First-principles data

Nb monomer at a close-packed step on Ag(100) / r2SCAN+rVV10 (remark: the adatom is metastable, as it's lower once it enters or rearranges the surface) / distance to the nearest Ag atom (at the step's foot): 2.82 Å / Bader charge (at the step's foot): 0.68 e / magnitude of its Hirshfeld spin moment (at the step's foot): 3.07 μB